First-principles data

According to r2SCAN (CP2K, relaxed), Si hopping along Si⁴⁺-O-Si⁴⁺ in amorphous SiO2, model A (across 28: Si-O-Si 140°) has a formation energy E_f relative to the atom in bulk crystalline Si of 4.54 eV.